Calculated properties

| Formula | Symmetry | Functional | Remark | Volume [Å3/atom] |
|---|---|---|---|---|
| HfSSe | Pnma | DFT-PBEsol | doubtful: two programs disagree under PBEsol | 21 |
| HfNiCuAl | Imm2, #44 | N12 | - | 14 |